Computed values

* 2H-WSe2 (P63/mmc) substitutionally doped with antimony to 6.7×10²⁰ cm⁻³ (2.08% of the selenium sites), bulk layered crystal, periodic array of neutral dopants, at the undoped r2SCAN+rVV10 lattice, no spin-orbit coupling: TASK on r2SCAN+rVV10 geometries (remark: the same calculation in HSE06 missed its lab check) optical effective mass along c (undoped host with as many holes in rigid bands) 1.18 m_e, optical effective mass perpendicular to c (undoped host with as many holes in rigid bands) 0.708 m_e
* O-modified Ge(100) (3.1 O atoms/nm² added to the clean p(2×2) buckled-dimer surface), recoil ejection of O from the surface, kick along the outward normal to the O atom, which has 2 O-Ge bonds to the surface and lies 0.13 Å below the highest atom, 1.28 nm² cell at 0 K: PBEsol on r2SCAN geometries (remark: the same calculation in r2SCAN missed its lab check on differences between elements' cohesive energies) frozen-atom removal energy (to take neutral O far away with every atom frozen) 7.24 eV
* an N vacancy near the interface of Si3N4 on the polar faces of Al0.25Ga0.75N, 5.8 Å into the Al0.25Ga0.75N from interface 2, the N face, (000-1), of Al0.25Ga0.75N against Si3N4, total charge +2, reaction: H in the N vacancy → the vacancy + H on a nearby anion: HISS + transition-state theory with a kT/h prefactor (remark: one path at one site in one model; not checked against measurements) log10 of the zero-point-corrected forward rate per second (at 125 °C) -18.7, log10 of the zero-point-corrected forward rate per second (at 400 °C) -5.5
* bare Co(0001) surface, ordered monolayer of the carboxylic acid C7HF5O2 (R-COOH → RCOO* + ½ H2, R = pentafluorophenyl), 3.17 molecules per nm², 2 per cell: rev-vdW-DF2 (remark: this kind of calculation missed its lab check; such changes were mostly too negative) change in work function on coating 0.08 eV
* Co_Ti at the (113) twin boundary in C54 TiSi2, substituting for Ti 3.5 Å from the boundary plane, one solute atom per 0.72 nm², with a the shortest axis and c the longest: r2SCAN (remark: not checked against measurements) segregation energy from a substitutional site in bulk TiSi2 (negative if bound) -0.35 eV
* the gas-phase abstraction HfF4 + SiCl3 → HfF3 + SiCl3F: CCSD(T)//ωB97X-D3(BJ) (remark: the same calculation in ωB97M-V missed its lab check on activation energies; part of the path wasn't followed, so the barrier may be higher; strong spin-orbit coupling is left out; its basis overbinds saddles with such heavy atoms, so the barrier is probably too low) transition-state enthalpy at 298 K (relative to the separated reactants, doublet path) 18.9 kJ/mol
* InAlP2 (P-4m2) with Be on 12.5% of the In sites (1.4×10²¹ cm⁻³), ordered alloy, periodic array of neutral dopants, at the undoped r2SCAN lattice, no spin-orbit coupling: LAK on r2SCAN geometries (remark: not checked against measurements) band velocity relative to the undoped band's (corrected for the array's band folding, at the Fermi surface) 1.01, spectral weight kept by the unfolded band (at the Fermi surface) 96 %, share of the band on Be (at the Fermi surface) 1.4 %, share of the band on the replaced atom before doping (at the Fermi surface) 2.2 %
* clean Al(111) surface, band of the symmetric C-H stretch of CH2 bonded to C and Ru (2 modes per cell) at the reacting site after the step Ru(dmbd)(CO)3 → Ru(dmbd)(CO)2* + CO* (dmbd = 2,3-dimethylbutadiene), 1.1 nm² cell: r2SCAN+rVV10 (remark: not checked against measurements; the product may have lower forms) infrared intensity (per cell, field normal to the surface) 6.3 km/mol
* non-crystalline In-Zn oxide of metal composition In:Zn = 1:5, O atom (neighbours Zn at 1.91 Å (which has 3 O), Zn at 2.07 Å (4 O), Zn at 2.14 Å (4 O), In at 2.14 Å (5 O); 2.35 Å from the defect) at an O vacancy (charge +2; the missing O was bonded to 1 In and 3 Zn; nearest metals Zn at 1.7 Å, Zn at 1.9 Å, Zn at 2.5 Å, In at 2.7 Å and Zn at 3.3 Å): r2SCAN (remark: not checked against measurements; a learned potential made the glass; includes a lasting rearrangement of the glass; without the cell's charged background, about 0.2 eV higher per unit of positive charge; with the core hole its sign may differ) initial-state O 1s binding-energy shift (relative to its element's mean in the defect-free film) 0.86 eV, initial-state O 1s binding-energy shift (relative to the same atom without the defect) 1.02 eV
* hydroxylated α-Al2O3(0001) surface (15.3 bridging OH nm⁻²), reaction O-H* + VO(OiPr)3 → O-VO(OiPr)2* + iPrOH (first ligand exchange), 1.37 nm² cell: HSE06-D3(BJ)//r2SCAN+rVV10 (remark: not checked against measurements) adsorption energy before reaction (negative if bound) -1.64 eV, reaction energy (from the separated reactants to the separated products) -0.81 eV, reaction energy (from the separated reactants to the separated products, at the best site found) -0.95 eV, reaction energy (from the separated reactants to the adsorbed products, before desorption) -1.03 eV, desorption energy of the gaseous product 0.22 eV
* Zr–O bond cleavage in Zr(OH)F2-OZr(OH)3 (a cluster model of ZrO2) by H2O2 in aqueous solution with the reagent's O–O bond left intact, 3 further explicit waters, etchant at 1 mol/L, an alternative to the lowest path found, a path on which the metal first binds the new group: LC-ωPBE-D3(BJ)/SMD//B3LYP-D4 (remark: this method missed its lab check; the metal has fewer neighbors than in many solids, so may react far more easily than its film; the metal may hold too few waters; ωB97M-V's barriers on metals are below measured ones; forms with a further bridge, which can be much lower, were left out) Gibbs energy barrier at 25 °C (largest rise from the reactants or any minimum reached first) 69.3 kJ/mol
* hydroxylated monoclinic HfO2(-111), with 2.3 terminal OH and 2.3 bridging OH per nm², band of the antisymmetric Hf-O stretch of O bonded to three Hf and Mo (mixed with the Hf-O stretch of OH bonded to two Hf; the higher in wavenumber of 2 such; one mode per cell) at the reacting site after the step O-H* + MoF6 → O-MoF5* + HF, 1.3 nm² cell: PBEsol (remark: other bonds also changed, which the equation doesn't show; the product may have lower forms) mean length of the stretching bonds 2.236 Å
* initial complex formed between ReCl5 and SiH2 in the gas phase en route to the insertion product Re(SiH2Cl)Cl4, triplet: ωB97X-D3(BJ) Re-Cl distance (bond that the reaction breaks) 2.54 Å, Re-Cl Mayer bond order (bond that the reaction breaks) 0.39, Re-Si distance (bond that the reaction forms) 3.62 Å, Re-Si Mayer bond order (bond that the reaction forms) 0.03, Si-Cl distance (bond that the reaction forms) 2.12 Å, Si-Cl Mayer bond order (bond that the reaction forms) 0.94
* non-crystalline Ga-Zn oxide of metal composition Ga:Zn = 1:2, O atom (bonded to 1 Ga and 3 Zn; 3.44 Å from the defect) at an O vacancy (charge +2; the missing O was bonded to 1 Ga and 2 Zn; nearest metals Zn at 1.8 Å, Ga at 1.9 Å, Zn at 2.2 Å, Ga at 3.1 Å and Zn at 3.4 Å): LAK on r2SCAN geometries (remark: such values missed their lab check; a learned potential made the glass; includes a lasting rearrangement of the glass) quadrupole coupling C_Q of ¹⁷O -2.22 MHz
* bare Ir(111) surface, ordered monolayer of the phosphonic acid C10H6F17O3P (R-PO(OH)2 → RPO3H* + ½ H2, R = 1H,1H,2H,2H-perfluorodecyl), 3.14 molecules per nm², 2 per cell: rev-vdW-DF2 number of gauche bonds in the tails 0 per cell, mean number of bonds to the surface 2 per molecule, mean bond length from the molecule's O to the surface's Ir 2.16 Å
* isolated Y atom dissolved in a-SiOₓ of composition x = 1.5, charge +1, mean over cells' lowest sites: r2SCAN (remark: the glass is a bond-switching model) net spin moment 0.0 μB
* non-crystalline In-Zn oxide of metal composition In:Zn = 1:3, Zn atom (with a share of the trapped electrons; neighbours O at 1.93, 2.00 and 2.20 Å; nearest metal In at 2.53 Å; 2.84 Å from the defect) at an O vacancy holding one H (charge -1; as H on metal; the missing O was bonded to 2 In and 2 Zn; nearest metals Zn at 2.1 Å, In at 2.2 Å, In at 2.3 Å, Zn at 2.8 Å and Zn at 3.0 Å): LAK ΔSCF on r2SCAN geometries (remark: not checked against measurements; a learned potential made the glass; it may ionize in a larger cell; metals trap two of the electrons, and in HSE06 such forms are almost never as stable as charge +1; without the cell's charged background, about 0.2 eV higher per unit of positive charge) core-level Zn 2p binding-energy shift (relative to its element's mean in the defect-free film) 0.16 eV
* zinc-blende GaAs, N–Se defect pair (NAs–SeAs), charge 0, spin 1/2, about Cs symmetry, nucleus: Ga with 1 N at 2.07 Å and 3 As at 2.49 to 2.50 Å, 3.29 Å from the atom with the most spin: PBEsol on HSE06 geometries (remark: this charge is never the stable one; the cell is far too small for this state; rough, as it's sensitive to the k-mesh; the isotropic part lacks core polarization) isotropic ⁶⁹Ga hyperfine coupling a 47.5 MHz, axial ⁶⁹Ga hyperfine coupling b (A∥ = a + 2b) 3.70 MHz
* isolated Ta atom adsorbed on graphene at +3% biaxial strain: r2SCAN+rVV10 distance to the nearest C atom (at the easiest hop's saddle) 2.26 Å, height above the clean surface's outermost atom (at the easiest hop's saddle) 2.09 Å, Bader charge (at the easiest hop's saddle) 0.70 e, magnitude of its Hirshfeld spin moment (at the easiest hop's saddle) 3.50 μB
* Mo(CH2CHCH2)Cp(CO)2 adsorbed on Mo(321) precovered with 10.8 NH per nm², 1.67 nm² cell: RPBE//rev-vdW-DF2 (remark: the same calculation in rev-vdW-DF2 missed its lab check on clean surfaces; an adsorbed state may be short-lived; it may split as it lands; an adsorbate's ring lies on the surface, and has nearly left its metal; it binds differently on the clean surface) change in adsorption energy from the clean surface (positive if weaker) 2.60 eV
* single interstitial La atom in a-Ta4N5, relaxed from the largest voids, mean over sites: RPBE on r2SCAN geometries (remark: not checked against measurements; a learned potential made the glass; an estimate, as the glass settled further at some sites) solution energy (against bulk La) -0.57 eV
* IrAl (space group Pm-3m), random distribution of interstitial nitrogen, 11.8 per 100 lattice sites, begun on the site that a learned potential chose, atoms at rest, averaged over directions: LDA + Kubo-Greenwood on PBEsol geometries (remark: not checked against measurements; spin-orbit coupling, which is left out, would probably raise it; the interstitials may not be on their most stable site; another site could change it twofold or more; many interstitials left their starting site) residual resistivity 191 μΩ cm, residual resistivity per defect concentration 16 μΩ cm per % of sites
* methyl-capped low-cristobalite SiO2(101) with 2.4 trimethylsiloxyl groups and 2.4 OH per nm², etch step (*O)Si(CH3)3 + HF(g) + NH3(g) → *OH + NH3(g) + SiF(CH3)3(g) (HF breaking the last Si-O back bond, with NH3 as the proton's relay), 1.63 nm² cell: r2SCAN+rVV10 (remark: not checked against measurements; a proton is already shared or passed in the adsorbed state) co-adsorption energy of both molecules before reaction (negative if bound) -1.56 eV
* amorphous In-Zn oxide (In:Zn = 5:1), O atom (neighbours Zn at 2.06 Å (which has 5 O), In at 2.15 Å (5 O), In at 2.24 Å (6 O), In at 2.40 Å (5 O); 3.84 Å from the defect) at an O vacancy (charge 0; the missing O was bonded to 4 In; nearest metals In at 1.8 Å, In at 2.0 Å, In at 2.8 Å, In at 2.8 Å and In at 3.7 Å), 1 eV broadening, energy scale calibrated to ZnO's measured peak: r2SCAN with half a core hole (remark: not checked against measurements; a learned potential made the glass; the structure isn't a minimum in HSE06; it may ionize in a larger cell; includes a lasting rearrangement of the glass) peak cross-section of the O K-edge absorption (1st of 3 peaks) 0.90 Mb, peak cross-section of the O K-edge absorption (2nd of 3 peaks) 1.03 Mb, peak cross-section of the O K-edge absorption (3rd of 3 peaks) 0.95 Mb
* Al2O3 on SiO2 (both amorphous), O vacancy (charge -2; 5.2 Å into the amorphous Al2O3 from the interface; nearest its centre are Al at 1.6 Å, Al at 1.8 Å and Al at 2.2 Å) in a stack: PBEsol on HSE06 geometries (remark: atoms' shifts narrowly missed their lab check; one small model of the interface) initial-state O 1s binding-energy shift caused by the defect (one atom 2.7 Å from the defect's centre, the lower in value of 2 sorts there) -1.02 eV, initial-state O 1s binding-energy shift caused by the defect (one atom 2.7 Å from the defect's centre, the higher in value of 2 sorts there) -0.48 eV, initial-state Al 2p binding-energy shift caused by the defect (one atom 2.7 Å from the defect's centre) -1.29 eV, initial-state O 1s binding-energy shift caused by the defect (one atom 2.8 Å from the defect's centre, the lower in value of 2 sorts there) -1.09 eV, initial-state O 1s binding-energy shift caused by the defect (mean over 2 atoms 2.8 Å from the defect's centre, the higher in value of 2 sorts there) -0.57 eV, initial-state O 1s binding-energy shift caused by the defect (one atom 3.1 Å from the defect's centre) -0.69 eV
* single Si vacancy in the near-interface region of Al2O3 on (001)-oriented Si, 8.6 Å into the Si from interface 1, the upper (001) face of Si against Al2O3, at a site bonded to 4 Si: HSE06 (remark: one site in one model; this method missed its lab check) isotropic Si-29 hyperfine coupling of the atom with the most spin (charge state +1) -257.4 MHz
* SiHCl3* → SiHCl2* + Cl* on Ni/Si-terminated NiSi(111) with 1.3 iPr-amd per nm², 1.54 nm² cell, iPr-amd: N,N'-diisopropylacetamidinate: optB88-vdW//rev-vdW-DF2 (remark: the same calculation in rev-vdW-DF2 missed its lab check on clean surfaces' barriers; a lower path, on which other bonds change too, may exist) activation barrier from the adsorbed reactant 1.20 eV, reverse activation barrier from the separately adsorbed products 2.48 eV, energy of the transition state relative to the gas-phase reactant 0.55 eV
* Ga2O3 in the amorphous state, Ga atom (neighbours O at 1.85, 1.86 and 1.94 Å; H at 1.49 Å; nearest metal Ga at 2.91 Å; 1.49 Å from the defect) at interstitial H (charge -1; as H on metal; nearest metals Ga at 1.5 Å, Ga at 2.5 Å, Ga at 2.8 Å, Ga at 3.2 Å and Ga at 3.4 Å): r2SCAN (remark: not checked against measurements; a learned potential made the glass; usually not the lowest form at this charge; without the cell's charged background, about 0.2 eV higher per unit of positive charge; with the core hole its sign may differ) initial-state Ga 1s binding-energy shift (relative to its element's mean in the defect-free film) -0.40 eV, initial-state Ga 1s binding-energy shift (relative to the same atom without the defect) -0.55 eV
* TiC (space group Fm-3m), dissolved Rh, rich limits set by the pure elements or spontaneous vacancies, ignoring other compounds: RPBE on r2SCAN geometries (remark: the same calculation in r2SCAN missed its lab check) equilibrium activation energy of diffusion by C vacancies, from its most stable site (Ti-rich) 3.80 eV, equilibrium activation energy of diffusion by C vacancies, from its most stable site (C-rich) 5.30 eV
* GeS2 in the amorphous state, reaction Ge-S + H2 → Ge-H + H-S of one molecule with one Ge-S bond, at one 2.14 Å bond picked for a low product, with the attacked Ge bonded to 3 S, and the leaving S to 2 Ge at an angle of 104° to the bond: PBE0-D3(BJ) on r2SCAN+rVV10 geometries (remark: a learned potential made the glass) computed gap of the cell at Γ (before the molecule comes) 2.79 eV, computed gap of the cell at Γ (with the molecule beside it, before it reacts) 2.79 eV
* (Ge, Sn) co-doped monoclinic ZrO2 (P21/c) with 6.25% Ge and 6.25% Sn on the cation sites, stress-free, one quasi-random Zr28Ge2Sn2O64 cell: r2SCAN+rVV10 (remark: not checked against measurements) Hill bulk modulus 204 GPa, Hill shear modulus 83 GPa
* amorphous In-Zn oxide (In:Zn = 2:1), O atom (bonded to 4 In; 3.15 Å from the defect) at an O vacancy holding two H (charge +2; as one H on metal and a hydroxyl; the missing O was bonded to 1 In and 2 Zn; nearest metals Zn at 1.7 Å, In at 2.1 Å, Zn at 2.5 Å, In at 3.4 Å and In at 3.5 Å): HSE06 on r2SCAN geometries (remark: such values missed their lab check; a learned potential made the glass) quadrupole coupling C_Q of ¹⁷O -2.70 MHz